| Crystal | Symmetry | Theory | ΔH$_f$ [eV atom⁻¹] |
|---|---|---|---|
| Nb4Ni3Rh | Pmmm | PBEsol | -0.24 |
| tetragonal MgIn$_2$SiN$_4$ | I$\bar{4}$2m | SevenNet-0 (machine-learned potential) | -0.52 |
| trigonal TiMo$_3$S$_2$Se$_4$Te$_2$ | P3m1 | r²SCAN+D3(BJ) | -0.74 |
| rhombohedral GdKS$_2$ | R$\bar{3}$m | PBEsol | -1.92 |